formula  space group  theory  result  expt.
monoclinic Zn$_2$As$_2$O$_7$  C2/c, No. 15  r²SCAN shifted to the HSE06 gap  n (λ = 589 nm, E at 45° to c) 1.79; index of refraction at 589 nm along a principal axis tilted 35° from a 1.82; RI at 589 nm (along b) 1.83  -
triclinic C$_{13}$H$_{10}$CdFNO$_5$  P$\bar{1}$, No. 2  r²SCAN+rVV10 shifted to the HSE06 gap  n (λ = 589 nm, E at 41° to c) 1.52; index of refraction at 589 nm along a principal axis tilted 15° from a 1.90; refractive index for 589 nm light polarised at an angle of 49° to the b-axis 1.91  -
monoclinic C$_{16}$H$_8$Br$_2$O$_4$  C2/c, No. 15  r²SCAN+rVV10 shifted to the HSE06 gap  n (λ = 589 nm, E at 28° to c) 1.62; RI at 589 nm (along b) 1.90; index of refraction at 589 nm along a principal axis tilted 11° from a 2.05  -
Rb2RuCl5F  I4mm  r²SCAN+rVV10 shifted to the HSE06 gap  real part of the refractive index at 589 nm with the electric field perpendicular to c 1.92; refractive index n in the crystallographic c direction at λ = 589 nm 1.91  -
rhombohedral CrV$_3$P$_6$O$_{24}$  R3, No. 146  r²SCAN+U shifted to the HSE06 gap  real part of the refractive index at 589 nm with the electric field perpendicular to c 2.68; refractive index n in the crystallographic c direction at λ = 589 nm 2.52  -
tetragonal NOClF$_4$  I4cm, No. 108  r²SCAN+rVV10 shifted to the HSE06 gap  real part of the refractive index at 589 nm with the electric field perpendicular to c 1.76; refractive index n in the crystallographic c direction at λ = 589 nm 1.92  -
SrPdO3  R-3c  r²SCAN shifted to the HSE06 gap  real part of the refractive index at 589 nm with the electric field perpendicular to c 5.54; refractive index n in the crystallographic c direction at λ = 589 nm 5.17  -
tetragonal AlTlF$_4$  I4/mcm, No. 140  r²SCAN shifted to the HSE06 gap  real part of the refractive index at 589 nm with the electric field perpendicular to c 1.73; refractive index n in the crystallographic c direction at λ = 589 nm 1.66  -
tetragonal SnGaO$_2$F  P4mm, No. 99  r²SCAN shifted to the HSE06 gap  real part of the refractive index at 589 nm with the electric field perpendicular to c 2.10; refractive index n in the crystallographic c direction at λ = 589 nm 2.01  -
monoclinic Ni$_4$Li$_3$O$_8$  C2/m, No. 12  r²SCAN+U shifted to the HSE06 gap  n (λ = 589 nm, E at 54° to c) 2.53; index of refraction at 589 nm along a principal axis tilted 20° from a 2.89; RI at 589 nm (along b) 3.05  -
KNa2PrCl6  R3  r²SCAN+rVV10 shifted to the HSE06 gap  real part of the refractive index at 589 nm with the electric field perpendicular to c 1.66; refractive index n in the crystallographic c direction at λ = 589 nm 1.65  -
tetragonal ReLa$_2$O$_5$  I4/m, No. 87  r²SCAN shifted to the HSE06 gap  real part of the refractive index at 589 nm with the electric field perpendicular to c 2.36; refractive index n in the crystallographic c direction at λ = 589 nm 2.55  -
triclinic C$_{17}$H$_{16}$O$_2$S  P$\bar{1}$, No. 2  r²SCAN+rVV10 shifted to the HSE06 gap  index of refraction at 589 nm along a principal axis tilted 28° from a 1.71; n (λ = 589 nm, E at 60° to c) 1.85; refractive index for 589 nm light polarised at an angle of 22° to the b-axis 2.07  -
tetragonal Cu$_2$LiSbS$_4$  I$\bar{4}$2m, No. 121  r²SCAN shifted to the HSE06 gap  real part of the refractive index at 589 nm with the electric field perpendicular to c 2.87; refractive index n in the crystallographic c direction at λ = 589 nm 3.66  -
monoclinic NpO$_2$Cl  P2$_1$/m, No. 11  r²SCAN+rVV10 shifted to the HSE06 gap  refractive index at 589 nm approximately along c* 2.16; index of refraction at 589 nm along a principal axis tilted 5° from a 2.31; RI at 589 nm (along b) 2.39  -
Sr2TaN3  Cmc21  r²SCAN shifted to the HSE06 gap  refractive index at 589 nm for light polarized along a 2.36; RI at 589 nm (along b) 2.31; refractive index n in the crystallographic c direction at λ = 589 nm 2.27  -
orthorhombic Rb$_2$H$_2$Cl$_3$F  Fmm2, No. 42  r²SCAN shifted to the HSE06 gap  refractive index at 589 nm for light polarized along a 1.51; RI at 589 nm (along b) 1.62; refractive index n in the crystallographic c direction at λ = 589 nm 1.54  -
orthorhombic KH$_2$SeI  Pmma, No. 51  r²SCAN+rVV10 shifted to the HSE06 gap  refractive index at 589 nm for light polarized along a 1.66; RI at 589 nm (along b) 1.77; refractive index n in the crystallographic c direction at λ = 589 nm 1.83  -
tetragonal CdMgSi$_2$P$_4$  I$\bar{4}$, No. 82  r²SCAN shifted to the HSE06 gap  real part of the refractive index at 589 nm with the electric field perpendicular to c 3.20; refractive index n in the crystallographic c direction at λ = 589 nm 3.19  -
monoclinic PuScO$_5$  C2/c, No. 15  r²SCAN shifted to the HSE06 gap  refractive index n in the crystallographic c direction at λ = 589 nm 2.30; refractive index at 589 nm normal to the bc plane 2.53; RI at 589 nm (along b) 2.64  -
tetragonal AuLiCs$_2$Cl$_6$  I4/mmm, No. 139  r²SCAN+rVV10 shifted to the HSE06 gap  real part of the refractive index at 589 nm with the electric field perpendicular to c 2.32; refractive index n in the crystallographic c direction at λ = 589 nm 1.89  -
monoclinic C$_4$H$_5$LiO$_2$  C2/c, No. 15  r²SCAN+rVV10 shifted to the HSE06 gap  index of refraction at 589 nm along a principal axis tilted 27° from a 1.50; RI at 589 nm (along b) 1.65; n (λ = 589 nm, E at 41° to c) 1.84  -
monoclinic FeMnCl$_6$  C2/m, No. 12  r²SCAN+U+rVV10 shifted to the HSE06 gap  index of refraction at 589 nm along a principal axis tilted 30° from a 2.47; RI at 589 nm (along b) 2.48; n (λ = 589 nm, E at 49° to c) 2.54  -
hexagonal Mg$_3$Ca$_4$H$_{14}$  P$\bar{6}$2m, No. 189  r²SCAN shifted to the HSE06 gap  real part of the refractive index at 589 nm with the electric field perpendicular to c 2.03; refractive index n in the crystallographic c direction at λ = 589 nm 1.97  -
C8H11FN6O7  Cc  r²SCAN+rVV10 shifted to the HSE06 gap  index of refraction at 589 nm along a principal axis tilted 21° from a 1.47; n (λ = 589 nm, E at 42° to c) 1.96; RI at 589 nm (along b) 1.97  -
triclinic C$_{16}$H$_{10}$BrNO$_4$  P$\bar{1}$, No. 2  r²SCAN+rVV10 shifted to the HSE06 gap  index of refraction at 589 nm along a principal axis tilted 24° from a 1.60; refractive index for 589 nm light polarised at an angle of 22° to the b-axis 1.97; n (λ = 589 nm, E at 45° to c) 2.73  -
monoclinic C$_4$H$_3$BrN$_2$O  P2$_1$/c, No. 14  r²SCAN+rVV10 shifted to the HSE06 gap  index of refraction at 589 nm along a principal axis tilted 36° from a 1.58; n (λ = 589 nm, E at 51° to c) 1.96; RI at 589 nm (along b) 2.17  -
Rb3NaAu2As2  Pm  r²SCAN+rVV10 shifted to the HSE06 gap  n (λ = 589 nm, E at 32° to c) 2.70; index of refraction at 589 nm along a principal axis tilted 47° from a 3.79; RI at 589 nm (along b) 4.23  -
orthorhombic C$_2$H$_2$AgClN$_2$S$_2$  P2$_1$2$_1$2$_1$, No. 19  r²SCAN+rVV10 shifted to the HSE06 gap  refractive index at 589 nm for light polarized along a 1.88; RI at 589 nm (along b) 2.20; refractive index n in the crystallographic c direction at λ = 589 nm 2.15  -
FeV2O6  P21/c  r²SCAN+U shifted to the HSE06 gap  n (λ = 589 nm, E at 14° to c) 2.76; index of refraction at 589 nm along a principal axis tilted 15° from a 2.94; RI at 589 nm (along b) 3.24  -
monoclinic Nb$_4$TiBa$_3$O$_{15}$  Pc, No. 7  r²SCAN shifted to the HSE06 gap  n (λ = 589 nm, E at 39° to c) 2.22; RI at 589 nm (along b) 2.25; index of refraction at 589 nm along a principal axis tilted 39° from a 2.26  Nb4TiBa3O15 (P4bm): refractive index = 2.332 (at 589.3 nm, in the basal plane, 298 K)
K2Pb3Br8  C2/m  r²SCAN+rVV10 shifted to the HSE06 gap  index of refraction at 589 nm along a principal axis tilted 4° from a 2.00; refractive index at 589 nm approximately along c* 2.01; RI at 589 nm (along b) 2.02  -